HfPd9Si2 (space group P4/mmm) / r2SCAN / electronic density of states near the Fermi level (within about 0.4 eV): 0.319 states/eV per atom / arithmetic mean of the Voigt and Reuss shear moduli: 74.31 GPa / Young's modulus E in the Hill approximation: 197.5 GPa / C11: 264.7 GPa / C12: 160.0 GPa / C13: 154.1 GPa
Pd4Se (space group P-421c) / PBEsol / electronic density of states near the Fermi level (within about 0.4 eV): 0.536 states/eV per atom
trigonal Ni2Pd4Co3In3 (space group P3m1) / r2SCAN / electronic density of states near the Fermi level (within about 0.4 eV): 0.648 states/eV per atom / spin polarisation near the Fermi level: -37.91 % / largest on-site spin moment: 2.099 μ_B
trigonal NbW3Se5Te3 (space group P3m1), +3% strain applied along the [0001] axis / r²SCAN+SOC / electronic density of states near the Fermi level (within about 0.4 eV): 0.263 states/eV per atom